Task: estimate the HISS result for V_O near the Al2O3/4H-SiC(0001) interface (a-Al2O3/4H-SiC(0001) Si-face, interface 1, 4.8 Å into the a-Al2O3, site bonded to 4 Al) (remark: one site in one model; a lower structure may be missing; the same calculation in HSE06 missed its lab check).
Answer: effective correlation energy U (charge +1) -0.41 eV